Computed values

* pristine (110) surface of rutile SnO2, ordered monolayer of the phosphonic acid C2H7O3P (R-PO(OH)2 → RPO3H* + H*, R = ethyl, H* on a surface anion), 1-molecule cell, 2.33 molecules/nm²: optB88-vdW on rev-vdW-DF2 geometries (remark: not checked against measurements; sensitive to the slab's thickness; protons moved, so the layer isn't quite the equation's product) reaction energy per molecule relative to the uncoated surface and gas-phase molecules (negative = favorable) -4.01 eV
* In3AlAs4 (P-43m), interstitial Fe, an ordered alloy, with the pure elements as reservoirs: r2SCAN+rVV10 with HSE06 band edges (remark: a lower state may be missing; not checked against measurements) ΔH_f (E_F = E_VBM + E_g/2) 1.83 eV, ground-state defect charge for E_F − E_V = E_g/2 2 e
* reactant complex of the gas-phase abstraction W((CH3)3CN)2(N(CH3)2)2 + OH → W(CH3C(CH2)(CH3)N)((CH3)3CN)(N(CH3)2)2 + H2O, calculated as a doublet: r2SCAN-D4//ωB97X-D3(BJ) (remark: not checked against measurements) H_rel (298 K, separated reactants as zero) -176.7 kJ mol⁻¹
* amorphous GaZnO_x (Ga/Zn = 2/1), O atom (bonded to 2 Ga and 1 Zn; 3.07 Å from the defect) (the lower in shift of 2 such) at an O vacancy (charge +2; the missing O was bonded to 2 Ga and 1 Zn; nearest metals Ga at 2.3 Å, Zn at 2.3 Å, Ga at 2.4 Å, Ga at 3.1 Å and Ga at 3.4 Å): DFT (r2SCAN) (remark: not checked against measurements; a learned potential made the glass; without the cell's charged background, about 0.2 eV higher per unit of positive charge; with the core hole its sign may differ) initial-state ΔBE(O 1s) vs. the O mean in the defect-free film 0.11 eV, initial-state O 1s core-level binding energy shift relative to the same atom in the defect-free structure 0.35 eV
* rock-salt magnesium oxide, Ga(Mg)-Sc(Mg) complex, charge -1, spin 1/2, about C2v symmetry, nucleus: O with 5 Mg at 2.04 to 2.15 Å and 1 Ga at 2.19 Å, 4.54 Å from the atom with the most spin, mean of 2 alike: PBEsol on HSE06 geometries (remark: not a gapped ground state in this method) isotropic hyperfine interaction with the oxygen-17 nucleus -0.33 MHz, electron–nuclear dipolar coupling constant T for ¹⁷O (A∥ = A_iso + 2T) 0.67 MHz, e²qQ/h for ¹⁷O -0.96 MHz, Voronoi atomic spin population ρ -0.003 electrons
* NiF2 surface with (110) orientation, top Ni atom (originally bonded to 5 F) carrying 2 PMe3, in-plane supercell area: 1.20 nm2: r2SCAN+rVV10 Bader charge of the Ni atom 0.76 e, summed ligand Bader charge 0.94 e, outward shift of the Ni atom 1.56 Å, shortest surface bond of the Ni atom 1.98 Å, number of unbroken bonds between the Ni atom and the surface 2
* β-Si3N4(10-10) covered with NH2 (4.5 nm⁻²) and NH (4.5 nm⁻²), band of the rock of NH2 bonded to Si (4 modes per cell) at the reacting site before the step N-H* + Hf(NMe2)4 → N-Hf(NMe2)3* + HNMe2, slab model with a cell area of 1.3 nm²: DFT (PBEsol) (remark: not checked against measurements) IR intensity per cell with the field normal to the surface 0.5 km/mol
* non-crystalline Ga2O3, O atom (of a hydroxyl; neighbours Ga at 1.91 Å (which has 4 O), Ga at 2.05 Å (6 O), Ga at 2.30 Å (6 O); H at 0.976 Å; 0.98 Å from the defect) at interstitial H (charge +1; as a hydroxyl; nearest metals Ga at 2.3 Å, Ga at 2.4 Å, Ga at 2.7 Å, Ga at 2.7 Å and Ga at 3.0 Å): HSE06 on r2SCAN geometries (remark: such values missed their lab check; a learned potential made the glass; the sign means little, as η is near 1) ¹⁷O quadrupole coupling constant (C_Q) -5.65 MHz, η_Q 0.99
* GeF3-NHGe(OH)3 + H3PO4 reaction in water (Ge–N cleavage, cluster model of an oxidized Ge nitride surface), associative pathway, 3 additional explicit waters, etchant concentration 1 mol/L: LC-ωPBE-D3(BJ)/SMD//B3LYP-D4 (remark: this method missed its lab check) free energy of the adduct INT4 relative to the isolated reactants at 25 °C -73.0 kJ mol⁻¹, ΔG of TS5 (Ge–N cleavage) vs. separated reactants at 25 °C -8.2 kJ mol⁻¹, ΔG of the product complex vs. separated reactants (25 °C) -48.9 kJ mol⁻¹
* Σ27 (115)[1-10] symmetric tilt grain boundary in bcc Ta: DFT (r2SCAN) (remark: this method missed its lab check; may depend on the cell's size) γ_GB 1.492 J m⁻², area-normalised excess volume 0.28 Å
* cubic cadmium sulfide (CdS) (#216), decohesion between adjacent (110) planes, cleaved between atomic layers 2.08 Å apart, each surface terminated by both Cd and S: PBEsol on rescaled r2SCAN geometries (remark: not checked against measurements) Griffith work of fracture after relaxation in a 1×1 in-plane cell (both fracture surfaces together) 0.865 J m⁻², rigid W_sep (both faces together, unrelaxed) 1.41 J m⁻², ideal cleavage strength (rigid separation, estimated at the opening where the r2SCAN stress peaks) 10.1 GPa
* bare monoclinic WO3(001), reaction HfCl4 → HfCl3* + Cl* (dissociative adsorption), 1.08 nm² cell: HSE06-D3(BJ)//r2SCAN+rVV10 (remark: not checked against measurements) pre-reaction adsorption energy, negative when bound -1.50 eV, reaction energy relative to the separated reactants -0.87 eV